Computed values

* MgPtGa3 in I4mm: r2SCAN+SOC mean atomic volume 17.6 Å³/atom
* Zr4Hf4SiGe3 in I4mm: LDA mean atomic volume 18.8 Å³/atom